DFT results

| Crystal | System | Theory | Remark | Mixing energy relative to isostructural ZrSnSe4 and HfSnSe4 sheets [meV atom⁻¹] |
|---|---|---|---|---|
| HfZrSn2Se8 | sheet | HSE | doubtful: it includes the strain energy of another functional's geometry | 0.166 |